| formula | space group | system | functional | remark | result |
|---|---|---|---|---|---|
| LiC2N3 | Cmcm | - | PET-MAD-S 1.6+D3(BJ) (machine-learned potential) | - | incompressibility 34 GPa |
| USbAsO6 | - | sheet, +2% biaxial strain in its plane | HSE06 | doubtful | electron affinity χ 3.27 eV |